DFT results

formula	symmetry	case	method	remark	result
Ge3IrLa2	P6/mmm	Cu substituting for Ir, sublattice concentration 1/4	r2SCAN meta-GGA	-	electronic DOS in a window of about ±0.4 eV centered on the Fermi energy 0.422 states/eV per atom
VMo2RuCN	Imm2	-	DFT (PBEsol)	doubtful: this method may have relaxed the cell to another structure than the given one	electronic DOS in a window of about ±0.4 eV centered on the Fermi energy 0.714 states/eV per atom; excess enthalpy over a mechanical mixture of Imm2 Mo3RuCN and Imm2 V3RuCN 8.352 meV per atom